Simulation summary

## amorphous InGaZnO4 surface with OH at an areal density of 6.9 nm⁻², surface Zn atom (bonded to 3 O, and to Cl of the adsorbate; 0.6 Å below the adsorbate-free surface's top heavy atom) beside intact adsorbed ZnCl2, coverage 0.86 per nm²
r²SCAN on r²SCAN+rVV10 geometries results
remark: one small patch, and a learned potential made the glass; the surface is metastable, as it has a lower form; a bond of the surface opens
ground-state QTAIM charge of Zn: 1.31 e
q_Bader(Zn) with the core hole (hole charge included): 1.91 e